Calculated properties

bare cubic TaN(100), distorted versus amorphous SiO2 with 4.1 OH per nm², initial uptake of dichlorobis(cyclopentadienyl)hafnium with no inhibitor, precursor at 10 Pa
functional: transition-state theory on optB88-vdW//r2SCAN+rVV10 (no better than guessing on published processes)
remark: r2SCAN+rVV10 missed its lab check on sticking probabilities; first steps on ideal surfaces, not a film's selectivity; one patch of a glass that a learned potential made; the reference surface relaxed to a lower form; the slab has a lower form; this approach missed its lab check on selectivity; uptake on SiO2 may be too low; uptake on TaN(100) may be too high
log10 of the uptake rate on TaN(100) over that on SiO<sub>2</sub> at 250 °C: 2.2
log10 of the uptake rate on TaN(100) over that on SiO<sub>2</sub> at 350 °C: 3.0